Computed values

Compound, Symmetry, System, Functional, Remark, Result
additional tungsten atom in the amorphous Zr2Al2O7 matrix, -, "charge state +6, EF at midgap, averaged over the lowest-energy site of each cell", DD-PBE0 on r2SCAN geometries, not checked against measurements; a learned potential made the glass, E_sol (ref. free W atom) -6.55 eV
Al2Pt, Fm-3m, "Ta atom occupying an Al lattice site, rich limits from the elemental reference phases or the onset of spontaneous vacancy formation, neglecting secondary compound phases", optB86b-vdW on r2SCAN geometries, not checked against measurements, "solution energy of Ta under Pt-rich conditions, relative to bulk Ta 0.20 eV; solution energy of Ta under Al-rich conditions, relative to bulk Ta 1.52 eV"
VC, Fm-3m, "F trapped at a vacancy of V, F at V vacancy, 5 V and 10 C neighbours, host C displaced off lattice sites, vacancy formation included, F2 gas and elemental V references", r2SCAN, "not checked against measurements; run without spin, though r2SCAN would give the crystal moments", solution energy E_sol excluding zero-point energy 0.92 eV; E_sol (with ZPE) 0.94 eV
CoSi, P2_13, "I trapped at a vacancy of Si, I neighboring 7 Co and 6 Si, vacancy creation included, reference states: I2(g) for added I, elemental silicon for removed Si", r2SCAN, not checked against measurements, solution energy E_sol excluding zero-point energy 6.40 eV; E_sol (with ZPE) 6.44 eV
TiSi, Pnma, "Pt atom occupying a Ti lattice site, rich limits from the elemental reference phases or the onset of spontaneous vacancy formation, neglecting secondary compound phases", PBEsol on r2SCAN geometries, not checked against measurements, "solution energy of Pt under Ti-rich conditions, relative to bulk Pt 1.89 eV; solution energy of Pt under Si-rich conditions, relative to bulk Pt 0.18 eV"
Ru2Al3, I4/mmm, "interstitial P, most stable site, P next to 2 Al and 4 Ru, P taken from P2 gas", r2SCAN, not checked against measurements, solution energy E_sol excluding zero-point energy 1.65 eV; E_sol (with ZPE) 1.71 eV
Al3Nb, I4/mmm, "B interstitial, most favorable B site, 4 Al + 2 Nb coordination, μ_B = μ(α-rhombohedral B)", RPBE on rescaled r2SCAN geometries, not checked against measurements, solution energy E_sol excluding zero-point energy 1.50 eV
amorphous phase of Na2Si2O5, -, "one He atom, most favorable site in one cell, center to nearest glass atom 2.67 Å before insertion, shortest contact after insertion 2.67 Å for He–Na", r2SCAN on r2SCAN+rVV10 geometries, not checked against measurements; a learned potential made the glass, "solution energy (relative to the free gas, negative if bound) 0.03 eV"
additional cobalt atom in the amorphous Si4O5N2 matrix, -, "charge state +3, EF at midgap, averaged over the lowest-energy site of each cell", PBEsol on r2SCAN geometries, not checked against measurements; a learned potential made the glass; charge or spin leaves the guest in some cells; an electronic state is unsure, incorporation energy with respect to bulk Co 7.44 eV; E_sol (ref. free Co atom) 1.62 eV
Mo2C, Pbcn, Re interstitial, r2SCAN, not checked against measurements; it pushes an atom of Mo off its site, heat of solution of Re from bulk rhenium 6.11 eV
amorphous GeS2, -, "one Ne atom, at one cell's lowest site, centred 3.13 Å from the nearest atom of the undisturbed glass, closest contact Ne to S 3.15 Å", r2SCAN on r2SCAN+rVV10 geometries, not checked against measurements; a learned potential made the glass, "solution energy (relative to the free gas, negative if bound) -0.01 eV"
amorphous phase of GeO2, -, "one triplet O2 molecule, lowest-energy interstitial site of one cell, centre 3.22 Å from the nearest pristine host atom, shortest nonbonded contact O···O 3.14 Å", r2SCAN on r2SCAN+rVV10 geometries, not checked against measurements; a learned potential made the glass; the search can miss sites where the gas takes an electron or reacts, "solution energy (relative to the free gas, negative if bound) -0.10 eV"